Computed values

At the r2SCAN+DMFT at 600 K with a fixed double counting, paramagnetic, from the conductivity under 0.5 eV level, Fe2Pt in No. 141 shows a plasma energy from the DMFT conductivity integrated up to 0.5 eV of 5.27 eV.

According to Meep, on r2SCAN+rVV10 with the gap of HSE06, Mg2Ge3O8 in No. 12 has a flat-lens zone efficiency η under 633 nm illumination of 16.2 %.

At the PBEsol, with the gap widened to HSE06's level, chalcopyrite BeGeP2 shows an electronic dielectric constant with a scissor shift to the HSE06 band gap of 9.3 and a static permittivity εs (HSE06-corrected band gap) of 10.5.

According to r2SCAN meta-GGA, Y2Os3B5 in C2 has a rigidity modulus of 85 GPa and a modulus of elasticity of 221 GPa.

According to Meep, on r2SCAN with the gap of HSE06, Y6WO12 in No. 148 has an extinction ratio of the wire grid at 193 nm of 13.2 dB and a wire-grid polarizer transmittance at 193 nm of 47 %.

At the Boltzmann equation in the hybrid HSE06 level, CaGe4O9 in C2 shows a ratio of coherences' conductivity κC to total lattice thermal conductivity at 300 K (Boltzmann equation, HSE06) of 8.70 %, a max/min LTC anisotropy at 300 K (DFT-HSE06 + BTE) of 2.48, a smallest principal value of the HSE06 BTE lattice thermal conductivity tensor at 300 K of 3.14 W m-1 K-1, a phonon ⟨Γ/ω⟩ at 300 K (HSE06, BTE) of 1.87 % and an orientation-averaged phonon thermal conductivity at 300 K calculated with the HSE06 hybrid functional of 4.7 W m-1 K-1.

According to r2SCAN meta-GGA, BaZn2(BO3)2 in No. 19 has a ΔHf of -2.4 eV per atom.

At the r2SCAN+rVV10 level, InGeSe3 in No. 162 shows a largest principal value of the r2SCAN BTE lattice thermal conductivity tensor at 300 K of 4.56 W m-1 K-1.